Th2NAsO [P1] | r2SCAN | volume per atom 20.0 Å^3/atom
C$_{16}$H$_6$Cl$_2$N$_4$ [P2$_1$/c], at 1.5 gigapascals | r²SCAN+D4 | m$_h$* (harmonic average over directions) 2.435 m0